Relaxed structures from a DFT study of S on As's site at the As core of the 90° Shockley partial in AlAs (F-43m)

They can include metastable forms and reference structures, such as a clean host or a free molecule. Learned potentials proposed many of the starting structures, and made any amorphous part.

The defect in the dipole's cell (Al288As287S, charge -1), relaxed in r2SCAN:
576
Lattice="19.6482 -19.728 0.0167 22.0094 19.728 -0.0284 0 0 16.0645" pbc="T T T"
Al 22.727 -16.024 0.012
As 22.629 -13.56 0.009
Al 18.003 -12.733 0.009
As 10.983 -10.28 0.016
As 17.977 -10.269 0.009
As 24.893 -10.249 0.007
Al 27.202 -9.455 0.004
Al 20.3 -9.449 0.009
As 20.341 -6.988 0.012
As 27.224 -7.004 0.018
Al 15.715 -6.151 0.003
Al 22.659 -6.157 0.013
Al 29.527 -6.213 0.039
Al 8.61 -6.126 0.015
As 29.593 -3.765 0.02
As 8.517 -3.669 0.017
As 15.85 -3.693 0.002
As 22.798 -3.7 0.008
Al 3.812 -2.863 0.005
Al 18.212 -2.872 0.01
Al 25.119 -2.856 -0.001
As 18.575 -0.43 0.003
As 25.425 -0.413 0.006
Al 1.104 0.417 0.008
Al 7.929 0.404 0.039
Al 20.893 0.422 -0.003
As 28.197 2.814 0
As 35.474 2.839 0.005
As 21.193 2.873 0.007
Al 23.525 3.708 0.007
Al 16.686 3.753 0.006
As 30.642 6.078 0.021
As 16.754 6.195 0.009
As 23.635 6.169 0.005
Al 19.051 7.001 0.004
Al 25.967 6.984 0.009
Al 32.974 6.951 -0.009
As 19.066 9.453 0.002
As 25.999 9.45 0
Al 14.456 10.22 0.02
Al 21.367 10.282 -0.005
Al 28.328 10.274 0.005
As 21.322 12.742 -0.016
As 28.299 12.742 -0.01
Al 16.719 13.492 -0.013
Al 23.63 13.567 -0.017
As 3.441 -0.415 0.069
Al 30.599 3.575 0.057
As 14.43 12.663 0.055
Al 31.9 -3.017 0.192
Al 13.973 0.617 0.258
As 32.416 -0.614 0.652
Al 11.648 0.608 1.365
As 34.726 -0.611 1.73
As 12.259 -3.577 1.862
As 10.964 2.936 1.925
As 16.979 -16.842 2.006
Al 19.289 -16.014 2.015
As 19.172 -13.556 2.015
As 26.061 -13.525 1.995
Al 14.47 -12.765 2.015
Al 21.482 -12.736 2.017
As 14.472 -10.281 2.013
As 21.449 -10.276 2.016
As 28.334 -10.277 2.004
Al 30.649 -9.523 2.013
Al 9.826 -9.406 2.028
Al 16.809 -9.45 2.018
Al 23.755 -9.447 2.019
As 30.642 -7.092 2.021
As 16.855 -6.979 2.025
As 23.786 -6.991 2.02
As 9.841 -6.91 2.02
Al 19.193 -6.161 2.022
Al 26.093 -6.178 2.021
Al 12.191 -6.063 1.954
As 5.029 -3.67 2.022
As 19.332 -3.7 2.03
As 26.191 -3.721 2.014
Al 35.139 -3.032 1.991
Al 21.673 -2.862 2.018
Al 28.495 -2.916 2.024
Al 14.703 -2.817 1.994
As 28.77 -0.462 1.955
As 21.97 -0.41 2.028
Al 17.542 0.404 2.044
Al 24.303 0.435 2
Al 39.355 0.435 1.974
As 4.223 2.87 1.999
As 17.766 2.865 2.015
As 24.677 2.88 2.018
Al 34.184 3.58 2.002
Al 20.068 3.701 2.02
Al 27.051 3.673 2.011
Al 6.485 3.755 1.965
Al 13.23 3.8 1.974
As 27.134 6.146 2.016
As 34.14 6.081 1.995
As 13.289 6.239 2.004
As 20.177 6.162 2.014
Al 29.484 6.947 2.031
Al 8.71 7.011 1.963
Al 15.602 6.984 2.014
Al 22.488 6.997 2.014
As 15.611 9.427 2.023
As 29.514 9.439 2.012
As 22.521 9.46 2.006
Al 17.907 10.251 2.01
Al 24.839 10.287 2.007
As 17.868 12.704 2.002
As 24.809 12.753 1.996
Al 20.158 13.546 1.994
Al 27.131 13.593 1.999
As 20.038 16.002 1.974
Al 22.325 16.846 1.977
As 22.015 19.303 1.989
Al 32.935 -6.309 2.104
Al 7.356 -2.791 2.059
As 15.266 -0.421 2.072
Al 4.645 0.423 2.054
As 31.749 2.765 2.12
As 32.888 -3.879 2.219
As 7.025 -0.342 2.18
Al 31.027 0.392 2.399
As 11.792 -0.387 3.681
Al 35.748 0.414 3.831
Al 11.201 -2.76 3.932
As 38.131 -0.422 3.902
Al 27.696 0.405 3.942
As 20.441 -16.851 4.023
Al 22.741 -16.024 4.028
As 15.674 -13.566 4.018
As 22.627 -13.567 4.024
Al 18.001 -12.741 4.021
Al 24.924 -12.743 4.019
As 10.989 -10.275 4.031
As 17.978 -10.277 4.022
As 24.881 -10.291 4.023
Al 20.299 -9.455 4.024
Al 27.184 -9.495 4.016
Al 13.314 -9.402 4.013
As 27.182 -7.056 4.024
As 20.343 -6.994 4.026
As 13.337 -6.911 3.995
Al 29.496 -6.336 4.026
Al 22.658 -6.16 4.026
Al 15.698 -6.123 4.032
Al 8.684 -6.009 4.032
As 29.482 -3.921 4.017
As 36.283 -3.773 4.018
As 15.805 -3.656 4.045
As 22.788 -3.703 4.028
As 8.713 -3.491 4.039
Al 3.792 -2.875 4.022
Al 18.191 -2.855 4.039
Al 25.104 -2.872 4.022
As 3.452 -0.421 4.02
As 25.386 -0.419 4.016
Al 1.135 0.423 4.003
Al 14.088 0.394 4.046
As 28.205 2.835 4.045
As 14.317 2.869 3.971
As 21.201 2.875 4.03
As 35.451 2.858 3.986
As 7.559 3.014 4
Al 16.62 3.681 4.013
Al 23.531 3.713 4.025
Al 37.791 3.698 3.977
Al 9.861 3.784 3.955
As 16.72 6.139 4.019
As 9.853 6.23 3.966
As 23.645 6.178 4.022
Al 12.151 7.015 4.013
Al 19.024 6.969 4.019
Al 25.978 6.997 4.021
Al 32.985 6.959 4.01
As 19.052 9.426 4.015
As 12.146 9.452 4.021
As 26.022 9.472 4.013
Al 14.464 10.2 4.038
Al 21.355 10.266 4.014
Al 28.354 10.317 4.012
As 21.315 12.726 4.003
As 28.36 12.806 4.002
Al 16.722 13.501 4.016
Al 23.621 13.556 4.002
As 23.496 16.014 3.989
Al 18.88 16.851 3.969
As 18.558 -0.412 4.103
Al 20.891 0.422 4.064
Al 30.619 3.618 4.119
As 30.643 6.105 4.066
As 14.452 12.632 4.066
Al 31.701 -3.049 4.217
Al 8.044 0.615 4.275
As 31.181 -0.633 4.726
Al 10.364 0.605 5.388
As 28.903 -0.614 5.819
As 34.842 -0.481 5.862
Al 39.299 0.418 5.93
As 10.975 2.94 5.943
As 16.954 -16.853 6.017
Al 19.274 -16.027 6.028
As 19.162 -13.565 6.032
As 26.059 -13.523 6.043
Al 14.51 -12.724 6.028
Al 21.475 -12.745 6.034
As 14.492 -10.251 6.019
As 21.442 -10.284 6.034
As 28.335 -10.276 6.024
Al 23.747 -9.456 6.028
Al 30.644 -9.503 6.048
Al 9.828 -9.403 6.038
Al 16.826 -9.439 6.03
As 16.872 -6.976 6.028
As 23.775 -7.002 6.035
As 9.841 -6.91 6.037
Al 19.207 -6.159 6.035
Al 26.084 -6.208 6.032
Al 12.189 -6.061 6.024
As 26.164 -3.758 6.04
As 5.006 -3.702 6.023
As 19.353 -3.702 6.038
As 12.249 -3.573 6.027
Al 28.472 -3.029 6.023
Al 21.694 -2.864 6.047
Al 35.128 -2.943 6.006
Al 7.32 -2.81 6.031
Al 24.353 0.438 6.043
As 4.213 2.876 6.028
As 17.739 2.864 6.031
As 24.676 2.887 6.039
Al 13.261 3.732 5.99
Al 20.056 3.694 6.032
Al 27.036 3.69 6.037
Al 34.273 3.693 6.03
Al 6.485 3.755 6.035
As 13.283 6.186 6.012
As 20.169 6.157 6.03
As 27.132 6.159 6.036
As 34.195 6.161 6.015
Al 8.712 7.006 5.986
Al 15.593 6.96 6.029
Al 22.483 6.989 6.028
As 15.612 9.403 6.039
As 22.516 9.452 6.023
As 29.508 9.465 6.027
Al 17.907 10.237 6.023
Al 24.836 10.274 6.021
As 17.876 12.688 6.014
As 24.8 12.737 6.01
Al 20.157 13.554 6.007
Al 27.12 13.569 6.007
As 20.032 16.016 5.987
Al 22.322 16.856 5.994
As 22.006 19.316 5.971
As 30.64 -7.065 6.054
Al 32.947 -6.31 6.081
As 32.913 -3.876 6.134
Al 14.664 -2.793 6.072
As 6.75 -0.41 6.108
As 22.034 -0.416 6.054
Al 4.477 0.413 6.067
Al 17.369 0.417 6.096
As 31.943 2.832 6.129
Al 29.473 6.984 6.05
As 14.984 -0.346 6.198
Al 32.618 0.445 6.365
As 10.22 -0.404 7.687
Al 10.836 -2.785 7.94
Al 35.953 0.383 7.855
As 20.427 -16.854 8.041
Al 22.726 -16.024 8.046
As 15.677 -13.56 8.039
As 22.628 -13.56 8.043
Al 18.003 -12.735 8.043
Al 24.917 -12.699 8.036
As 17.98 -10.269 8.043
As 24.894 -10.248 8.039
Al 27.203 -9.453 8.03
Al 13.324 -9.428 8.032
Al 20.303 -9.447 8.044
As 13.369 -6.953 8.011
As 20.349 -6.983 8.049
As 27.227 -6.999 8.042
Al 22.669 -6.153 8.048
Al 8.61 -6.126 8.049
Al 15.72 -6.146 8.038
As 36.263 -3.796 8.009
As 15.857 -3.689 8.036
Al 3.81 -2.863 8.04
Al 18.22 -2.867 8.048
As 18.589 -0.425 8.044
As 25.569 -0.415 7.989
As 38.265 -0.435 7.966
Al 1.095 0.416 8.046
Al 20.912 0.422 8.047
Al 27.96 0.394 7.993
As 28.248 2.843 8.024
As 35.468 2.825 8.02
As 7.624 2.881 8.016
As 21.196 2.876 8.043
As 14.399 3.018 8.023
Al 23.528 3.71 8.047
Al 37.789 3.701 8.011
Al 9.879 3.77 7.958
Al 16.684 3.757 8.041
As 30.649 6.122 8.05
As 9.849 6.216 7.991
As 16.752 6.198 8.043
As 23.636 6.17 8.041
Al 12.152 6.996 8.023
Al 19.048 7.004 8.038
Al 25.97 6.98 8.046
Al 32.989 6.97 8.029
As 12.143 9.441 8.04
As 26 9.447 8.034
As 19.065 9.456 8.037
Al 14.462 10.193 8.045
Al 21.366 10.285 8.029
Al 28.328 10.276 8.04
As 21.32 12.744 8.02
As 28.299 12.743 8.024
Al 16.721 13.487 8.015
Al 23.629 13.568 8.018
As 23.507 16.028 8.005
Al 18.871 16.829 7.999
As 10.989 -10.266 8.05
Al 29.535 -6.214 8.052
As 29.612 -3.754 8.079
As 8.517 -3.668 8.051
As 22.824 -3.691 8.061
Al 25.156 -2.857 8.059
As 3.434 -0.416 8.105
Al 7.929 0.404 8.075
Al 30.639 3.639 8.096
As 14.444 12.627 8.062
Al 31.935 -3.019 8.185
Al 13.97 0.619 8.293
As 32.486 -0.618 8.585
Al 11.646 0.608 9.4
As 34.767 -0.617 9.74
As 12.259 -3.576 9.895
As 16.967 -16.847 10.041
Al 19.279 -16.017 10.05
As 19.171 -13.557 10.05
As 26.062 -13.518 10.029
Al 14.473 -12.765 10.05
As 14.477 -10.28 10.046
As 28.33 -10.265 10.038
Al 26.108 -6.167 10.046
Al 12.192 -6.061 9.987
Al 35.115 -3.042 10.031
Al 14.702 -2.816 10.025
As 22.052 -0.406 10.05
Al 24.422 0.423 10.031
Al 39.306 0.425 10.006
As 4.223 2.873 10.033
As 10.964 2.936 9.959
As 17.765 2.869 10.048
As 24.7 2.876 10.043
Al 34.183 3.575 10.034
Al 6.485 3.76 9.999
Al 13.229 3.798 10.01
As 27.146 6.137 10.047
As 34.149 6.079 10.026
As 13.291 6.236 10.044
As 20.177 6.166 10.047
Al 8.71 7.018 9.998
Al 22.488 6.999 10.048
As 29.515 9.443 10.048
As 22.521 9.462 10.039
Al 17.905 10.256 10.045
Al 24.84 10.288 10.04
As 17.862 12.71 10.039
As 24.809 12.754 10.03
Al 20.152 13.552 10.028
Al 27.13 13.593 10.034
As 20.026 16.009 10.012
Al 22.314 16.851 10.011
As 21.982 19.306 10.016
Al 21.483 -12.733 10.05
As 21.456 -10.272 10.05
Al 30.635 -9.496 10.064
Al 9.829 -9.404 10.065
Al 16.813 -9.447 10.052
Al 23.763 -9.439 10.051
As 16.861 -6.976 10.059
As 23.801 -6.98 10.055
As 30.626 -7.045 10.073
As 9.842 -6.909 10.054
Al 32.954 -6.362 10.103
Al 19.201 -6.156 10.057
As 5.028 -3.67 10.057
As 19.346 -3.694 10.065
As 26.251 -3.709 10.087
Al 21.69 -2.852 10.06
Al 28.554 -2.898 10.084
Al 7.355 -2.791 10.092
As 28.877 -0.462 10.079
As 15.267 -0.42 10.103
Al 4.641 0.425 10.088
Al 17.541 0.408 10.076
As 31.757 2.799 10.127
Al 20.068 3.706 10.053
Al 27.074 3.659 10.063
Al 15.603 6.985 10.051
Al 29.49 6.952 10.075
As 15.611 9.427 10.061
As 32.879 -3.962 10.19
As 7.021 -0.341 10.214
Al 31.17 0.396 10.346
As 11.791 -0.388 11.714
Al 35.664 0.363 11.916
Al 13.313 -9.406 12.046
As 13.338 -6.913 12.027
Al 11.2 -2.761 11.964
As 3.44 -0.419 12.049
As 38.097 -0.419 11.952
Al 1.118 0.424 12.03
As 35.426 2.826 12.023
As 14.32 2.866 12.003
As 7.561 3.018 12.033
Al 16.62 3.685 12.046
Al 37.764 3.678 12.013
Al 9.861 3.788 11.988
As 9.854 6.236 11.998
As 23.65 6.173 12.049
Al 32.988 6.947 12.045
Al 12.151 7.023 12.045
As 19.052 9.43 12.048
As 26.023 9.469 12.043
Al 21.354 10.27 12.046
Al 28.355 10.315 12.049
As 21.311 12.73 12.036
As 28.36 12.804 12.036
Al 23.618 13.559 12.034
As 23.492 16.017 12.02
Al 18.859 16.863 12.007
As 20.441 -16.847 12.054
Al 22.742 -16.016 12.06
As 15.668 -13.58 12.052
As 22.636 -13.555 12.057
Al 17.994 -12.746 12.055
Al 24.934 -12.721 12.052
As 10.991 -10.284 12.064
As 17.979 -10.28 12.055
As 24.905 -10.259 12.057
Al 20.302 -9.453 12.057
Al 27.21 -9.451 12.051
As 20.352 -6.991 12.059
As 27.218 -6.986 12.064
Al 22.669 -6.151 12.062
Al 29.517 -6.225 12.075
Al 15.697 -6.123 12.063
Al 8.683 -6.01 12.065
S 29.55 -3.803 12.092
As 36.257 -3.762 12.065
As 15.804 -3.656 12.075
As 22.813 -3.694 12.063
As 8.713 -3.492 12.071
Al 3.788 -2.872 12.054
Al 18.188 -2.852 12.065
Al 25.13 -2.844 12.08
As 18.573 -0.41 12.121
As 25.49 -0.407 12.067
Al 14.087 0.392 12.077
Al 20.914 0.422 12.071
As 28.22 2.826 12.09
As 21.208 2.876 12.055
Al 23.542 3.706 12.053
As 16.721 6.144 12.056
As 30.65 6.093 12.099
Al 19.024 6.972 12.052
Al 25.983 6.994 12.05
As 12.147 9.463 12.053
Al 14.468 10.208 12.077
As 14.445 12.639 12.105
Al 16.714 13.513 12.052
Al 31.823 -2.991 12.165
As 32.186 -0.672 12.182
Al 27.864 0.362 12.181
Al 30.621 3.598 12.158
Al 8.044 0.617 12.306
Al 10.364 0.606 13.419
As 14.485 -10.265 14.05
As 34.876 -0.449 14.046
Al 39.288 0.414 13.964
As 10.976 2.941 13.973
Al 13.263 3.73 14.019
As 13.287 6.185 14.038
Al 8.715 7.017 14.016
Al 24.836 10.274 14.05
As 17.871 12.692 14.048
As 24.799 12.737 14.039
Al 20.153 13.557 14.04
Al 27.119 13.57 14.038
As 20.026 16.018 14.016
Al 22.316 16.859 14.025
As 22.001 19.318 14.006
As 16.948 -16.855 14.051
Al 19.268 -16.027 14.059
As 19.164 -13.564 14.064
As 26.063 -13.515 14.074
Al 14.495 -12.742 14.059
Al 21.478 -12.74 14.065
As 21.45 -10.277 14.066
As 28.339 -10.261 14.058
Al 30.64 -9.47 14.065
Al 9.827 -9.41 14.07
Al 16.819 -9.446 14.061
Al 23.757 -9.442 14.062
As 16.867 -6.982 14.057
As 23.793 -6.985 14.069
As 30.638 -7.013 14.081
As 9.84 -6.914 14.069
Al 32.955 -6.277 14.125
Al 19.202 -6.162 14.064
Al 26.102 -6.171 14.083
Al 12.188 -6.064 14.055
As 5.006 -3.702 14.052
As 19.342 -3.704 14.061
As 26.244 -3.723 14.063
As 12.248 -3.575 14.058
Al 21.68 -2.863 14.065
Al 35.103 -2.902 14.053
Al 7.32 -2.809 14.061
Al 14.662 -2.795 14.101
Al 28.513 -2.808 14.113
As 29.114 -0.481 14.09
As 6.749 -0.409 14.136
As 22.024 -0.417 14.069
Al 4.476 0.416 14.093
Al 17.372 0.416 14.114
Al 24.345 0.43 14.058
As 4.215 2.879 14.057
As 17.742 2.863 14.059
As 24.678 2.882 14.066
Al 34.237 3.64 14.067
Al 20.059 3.691 14.058
Al 27.041 3.694 14.074
Al 6.487 3.761 14.065
As 34.182 6.124 14.051
As 20.172 6.155 14.059
As 27.131 6.163 14.066
Al 15.593 6.969 14.065
Al 22.486 6.986 14.056
Al 29.477 6.969 14.085
As 15.609 9.415 14.081
As 22.517 9.45 14.051
As 29.51 9.454 14.061
Al 17.907 10.242 14.056
As 32.874 -3.85 14.174
As 14.986 -0.348 14.225
As 31.907 2.756 14.163
Al 32.485 0.324 14.331
As 10.221 -0.404 15.717
Al 27.787 0.349 15.935
As 13.364 -6.959 16.042
As 36.261 -3.794 16.032
Al 10.836 -2.785 15.971
As 38.3 -0.435 16.03
Al 36.005 0.41 15.97
As 7.625 2.882 16.045
Al 37.79 3.711 16.045
Al 9.88 3.771 15.987
As 9.851 6.217 16.018
Al 12.154 6.997 16.041
As 12.146 9.443 16.045
As 23.51 16.026 16.032
Al 18.872 16.829 16.034
As 20.429 -16.854 16.069
As 15.678 -13.554 16.071
Al 24.918 -12.699 16.068
Al 13.318 -9.436 16.062
As 14.4 3.017 16.054
